Computed values

We ran r2SCAN ΔSCF on HSE06+D3(BJ) geometries on a Hf atom (bonded to 6 O at 1.94 to 2.55 Å; 1.9 Å from the defect's centre; 2.4 Å into the amorphous HfO2 from the interface) at an O vacancy (charge 0; 4.2 Å into the amorphous HfO2 from the interface) in a stack of a-HfO2/1L-WSe2 heterostructure (remark: atoms' shifts narrowly missed their lab check; one small model of the interface; the frozen core made Hf's shifts 21% too large in test molecules) and found that its Hf 4f binding energy shift relative to the average inside the defect-free amorphous HfO2 is -0.84 eV.

We ran r2SCAN ΔSCF on a pair made of C incorporated on the O sublattice and La incorporated on the Hf sublattice in m-HfO2 (charge -1, on the O site with 4 Hf at 2.14 to 2.25 Å, atom: Hf with 6 O at 2.02 to 2.38 Å and 1 C at 2.09 Å, 2.1 Å from the defect) (remark: such values missed their lab check, which had only other elements; the frozen core may make Hf's shifts 10 to 20% too large) and found that its Hf 4f BE shift vs. pristine crystal is -1.18 eV, its Hf 4f BE shift due to initial-state effects, relative to the perfect lattice is -0.94 eV and its ΔE_B(Hf 4f) due to final-state effects (vs. the pristine host) is -0.24 eV.

We ran HSE06 ΔSCF on a Hf atom (bonded to 7 O at 2.05 to 2.32 Å; bonded to the added O; 3.2 Å into the amorphous HfO2 from the interface) at interstitial O (charge 0; 2.8 Å into the amorphous HfO2 from the interface) in a stack of amorphous HfO2 on amorphous In3GaZn2O8 (remark: atoms' shifts narrowly missed their lab check; one small model of the interface; includes a wider rearrangement of the stack; atoms move off their sites; the frozen core made Hf's shifts 21% too large in test molecules) and found that its defect-induced shift in the Hf 4f binding energy of the same atom is -0.04 eV.

When a Hf atom (bonded to 5 O at 2.02 to 2.18 Å; 2.1 Å from the defect's centre; 2.5 Å into the amorphous HfO2 from the interface) at an O vacancy (charge 0; 2.7 Å into the amorphous HfO2 from the interface) in a stack of HfO2-on-silicon system with (001) substrate orientation is calculated with r2SCAN ΔSCF on HSE06 geometries (remark: atoms' shifts narrowly missed their lab check; one small model of the interface; the frozen core made Hf's shifts 21% too large in test molecules), the defect-induced shift in the Hf 4f binding energy of the same atom is -0.47 eV.

When a Hf atom (bonded to 6 O at 1.95 to 2.32 Å; 2.7 Å from the defect's centre; 1.3 Å into the orthorhombic Hf0.5Zr0.5O2 from the interface) at an O vacancy (charge +2; 3.0 Å into the orthorhombic Hf0.5Zr0.5O2 from the interface) in a stack of amorphous SiO2 with an orthorhombic Hf0.5Zr0.5O2(100) overlayer is calculated with HSE06 ΔSCF (remark: atoms' shifts narrowly missed their lab check; one small model of the interface; the alloy is an ordered stand-in; the frozen core made Hf's shifts 21% too large in test molecules), the Hf 4f core-level shift vs. the average line in pristine orthorhombic Hf0.5Zr0.5O2 is 0.20 eV.

We ran PBEsol ΔSCF on HSE06 geometries on a Hf atom (bonded to 6 O at 1.98 to 2.29 Å; 2.3 Å from the defect's centre; 0.5 Å into the amorphous HfO2 from the interface) at an O vacancy (charge +2; 0.9 Å into the amorphous InGaZnO4 from the interface) in a stack of a-HfO2/a-InGaZnO4 stack (remark: atoms' shifts narrowly missed their lab check; one small model of the interface; includes a wider rearrangement of the stack; the frozen core made Hf's shifts 21% too large in test molecules) and found that its Hf 4f binding energy shift relative to the average inside the defect-free amorphous HfO2 is 0.45 eV, its initial-state Hf 4f CLS vs. the mean line of the defect-free a-HfO2 interior is 0.45 eV and its Hf 4f final-state shift, referenced to the mean peak position in the interior of the pristine amorphous HfO2 is 0.00 eV.

We ran PBEsol ΔSCF on r2SCAN geometries on a pair made of Hf incorporated on the Si sublattice and P incorporated on the Si sublattice in β-Si3N4 (charge -1, atom: Hf with 5 N at 2.01 to 2.30 Å, part of the defect) (remark: such values missed their lab check, which had only other elements; the frozen core may make Hf's shifts 10 to 20% too large) and found that its Hf 4f core-level binding energy shift relative to substitutional Hf on the Si site in charge state 0 is -0.15 eV.

We ran r2SCAN ΔSCF on a Hf atom (bonded to 6 O at 2.03 to 2.17 Å; 2.0 Å from the defect's centre; 2.8 Å into the monoclinic HfO2(010) from the electrode's outer plane) at an O vacancy (1.8 Å into the monoclinic HfO2(010) from the electrode's outer plane) in a stack of W(110)/monoclinic HfO2(010)/W(110) with an excess of 5.6 O atoms nm⁻² (remark: atoms' shifts narrowly missed their lab check; one small model of the interface; without the defect, a final state screened by an electron from the metal, up to 1 eV under the poorly screened one; a final state screened by an electron from the metal, up to 1 eV under the poorly screened one; the frozen core made Hf's shifts 21% too large in test molecules) and found that its defect-induced shift in the Hf 4f binding energy of the same atom is -0.79 eV.

When a Hf atom (bonded to 6 O at 2.04 to 2.50 Å and 1 N at 2.22 Å; bonded to the added N; 3.0 Å into the amorphous HfO2 from the electrode's outer plane) at interstitial N (0.9 Å outside the electrode's outer plane) in a stack of amorphous HfO2 layer contacted on both sides by Pt(111) is calculated with LAK ΔSCF on r2SCAN geometries (remark: atoms' shifts narrowly missed their lab check; one small model of the interface; the stack has a lower, rebuilt form; the frozen core made Hf's shifts 21% too large in test molecules), the defect-induced shift in the Hf 4f binding energy of the same atom is -0.28 eV.

We ran HSE06 ΔSCF on a Hf atom (bonded to 5 O at 1.94 to 2.29 Å and 1 N at 2.19 Å; 1.7 Å into the amorphous HfO2 from the SiO2/HfO2 interface nearest the channel's upper face) in a stack of HfO2/nitrided SiO2 on Si(001) (remark: atoms' shifts narrowly missed their lab check; one small model of the interface; a final state kept from drawing electrons into an empty level; the frozen core made Hf's shifts 21% too large in test molecules) and found that its core-level shift (CLS) of Hf 4f from its mean binding energy at interior sites of the amorphous HfO2 is -0.11 eV.

We ran LAK ΔSCF on r2SCAN geometries on a Hf atom (bonded to 1 H at 1.98 Å and 6 O at 2.06 to 2.29 Å; bonded to the added H; 2.7 Å into the monoclinic HfO2(010) from the electrode's outer plane) at interstitial H (1.6 Å into the monoclinic HfO2(010) from the electrode's outer plane) in a stack of Mo(110)/monoclinic HfO2(010)/Mo(110) with an excess of 5.6 O atoms nm⁻² (remark: atoms' shifts narrowly missed their lab check; one small model of the interface; the shift's zero is unsure by a few tenths of an eV; the frozen core made Hf's shifts 21% too large in test molecules) and found that its Hf 4f core-level shift relative to the mean binding energy 3 to 5.5 Å from the metal in defect-free monoclinic HfO2(010) is -0.77 eV.

We ran PBEsol ΔSCF on r2SCAN geometries on a pair made of Hf incorporated on the Zr sublattice and an interstitial H atom in monoclinic ZrO2 (No. 14) (charge +1, atom: Hf with 7 O at 2.07 to 2.18 Å and 1 H at 2.35 Å, part of the defect) (remark: such values missed their lab check, which had only other elements; the frozen core may make Hf's shifts 10 to 20% too large) and found that its Hf 4f core-level binding energy shift relative to substitutional Hf on the Zr site in charge state 0 is 0.29 eV.

We ran HSE06 ΔSCF on a Hf atom (bonded to 6 O at 2.00 to 2.25 Å; 2.3 Å from the defect's centre; 4.0 Å into the monoclinic HfO2 from the interface) at an O vacancy (charge +2; 5.9 Å into the monoclinic HfO2 from the interface) in a stack of m-HfO2(001) on a-SiO2 (remark: atoms' shifts narrowly missed their lab check; one small model of the interface; the frozen core made Hf's shifts 21% too large in test molecules) and found that its Hf 4f core-level shift relative to the mean binding energy inside the defect-free monoclinic HfO2 is 0.60 eV.

We ran HSE06 ΔSCF on a Hf atom (bonded to 5 O at 1.99 to 2.16 Å; 2.4 Å from the defect's centre; 0.4 Å into the amorphous HfO2 from the interface) at an O vacancy (charge +2; 0.6 Å into the amorphous InGaZn4O7 from the interface) in a stack of a-HfO2/a-InGaZn4O7 stack (remark: atoms' shifts narrowly missed their lab check; one small model of the interface; includes a wider rearrangement of the stack; the frozen core made Hf's shifts 21% too large in test molecules) and found that its Hf 4f binding energy shift relative to the average inside the defect-free amorphous HfO2 is 0.50 eV.

When a Hf atom (bonded to 7 O at 1.99 to 2.43 Å; 2.7 Å from the defect's centre; 1.0 Å into the amorphous HfO2 from the interface) at interstitial H (charge +1; 0.7 Å into the amorphous HfO2 from the interface) in a stack of amorphous HfO2 on amorphous Al2O3 is calculated with PBEsol ΔSCF on HSE06 geometries (remark: atoms' shifts narrowly missed their lab check; one small model of the interface; includes a wider rearrangement of the stack; the frozen core made Hf's shifts 21% too large in test molecules), the Hf 4f binding energy shift relative to the average inside the defect-free amorphous HfO2 is 0.64 eV, the initial-state Hf 4f CLS vs. the mean line of the defect-free a-HfO2 interior is 0.56 eV and the Hf 4f final-state shift, referenced to the mean peak position in the interior of the pristine amorphous HfO2 is 0.08 eV.

We ran PBEsol ΔSCF on HSE06 geometries on a Hf atom (bonded to 5 O at 1.91 to 2.18 Å; 3.5 Å from the defect's centre; 2.8 Å into the amorphous Hf0.5Zr0.5O2 from the SiO2/Hf0.5Zr0.5O2 interface nearest the channel's lower face) at interstitial H (charge +1; 1.0 Å into the amorphous Hf0.5Zr0.5O2 from the SiO2/Hf0.5Zr0.5O2 interface nearest the channel's lower face) in a stack of Hf0.5Zr0.5O2 on SiO2/Si(001) (remark: atoms' shifts narrowly missed their lab check; one small model of the interface; without the defect, a final state kept from drawing electrons into an empty level; a final state kept from drawing electrons into an empty level; the frozen core made Hf's shifts 21% too large in test molecules) and found that its defect-induced shift in the Hf 4f binding energy of the same atom is 0.16 eV, its initial-state component of the Hf 4f CLS vs. the same atom in the defect-free cell is 0.19 eV and its final-state relaxation contribution to the Hf 4f BE shift vs. the same atom with no defect is -0.03 eV.